compound; symmetry; system; functional; result
scandium titanium nitride (ScTi2N3); I4/mmm; -; PBEsol; "minimum eigenvalue of the electron-phonon resistivity tensor ρ_e-ph at 300 K 20.59 μΩ-cm; resistivity anisotropy ρ_max/ρ_min 1.11; phonon-limited electrical resistivity at 77 K from the Ziman formula 1.67 μΩ-cm; phonon-limited temperature coefficient of resistivity α (300 K) 0.44 % per K; Drude transport lifetime τ_tr at T = 300 K 6.2 fs; unscreened plasma energy ħω_p calculated with the PBEsol functional 5.98 eV"
LaLuO2Te; P4/nmm; temperature: 300; Boltzmann equation in PET-MAD, on a structure that the potential relaxed and DFT didn't; "relative weight of the Wigner coherence term in κ_lat at 300 K (BTE with an ML interatomic potential) 2 %; τ_4ph⁻¹/τ_tot⁻¹ for heat-carrying phonons at T = 300 K (machine-learned potential, Boltzmann equation) 10 %; thermal-conductivity-weighted median phonon mean free path at 300 K from the BTE with a machine-learning interatomic potential 16.5 nm"
BaCuSeF; P4/nmm; -; r2SCAN+rVV10; magnetic moment 0.0 μB per atom
intermetallic Mg2Au2Sn; P-3m1; -; r2SCAN; cell volume per atom 21 Å³ per atom
yttrium hafnium tantalum oxide (YHfTaO6); C2/c; -; a calculation of effective masses (r2SCAN on HSE06's structure, without spin-orbit coupling); "smallest principal effective mass of holes 0.55 mₑ; vertical energy spacing from the valence band edge to the next band below 0.42 eV; smallest splitting between the lowest and next conduction bands near the conduction band minimum 0.42 eV; minimum VB1–VB2 splitting over states near the VBM 0.28 eV; magnitude of the exchange splitting of the conduction band edge 0.00 eV; abs(E_v↑ − E_v↓) 0.00 eV"
mercurous perrhenate; P21/c; -; r2SCAN+rVV10; magnetic moment 0.0 μB per atom
Ga2AsS2; P-3m1; -; r2SCAN+rVV10; cell volume per atom 23 Å³ per atom
CaLa3ON3; R3m; -; r2SCAN+rVV10; cell volume per atom 18 Å³ per atom
K2NiP2; Cmcm; -; derived from perturbation theory for the dielectric response (r2SCAN); "highest principal index of refraction 3.29; mean Born dynamical charge on Ni -0.43 e"
Ra2P2Se6; P21/c; -; r2SCAN+rVV10; magnetic moment 0.0 μB per atom
SrPbAlNbO6; F-43m; -; r2SCAN; decomposition energy ΔE_d (compound minus competing phases) 21 meV/atom
ZrTiSe4; P2/m; -; r2SCAN; average Se 3d5/2 screening shift 0.15 eV
lanthanum gold antimonide (La3Au3Sb4); I-43d; -; r2SCAN+rVV10; ΔE_f -1.1 eV atom⁻¹
iron cobalt gallium silicide (FeCoGaSi); F-43m; -; r2SCAN; magnetic moment 0.0 μB per atom
CaAl2Te4; P4/nbm; -; r2SCAN+rVV10; ΔE_f -0.9 eV atom⁻¹
lutetium yttrium sulfide (Lu2YS4); Cmmm; -; PBEsol; ΔE_f -2.1 eV atom⁻¹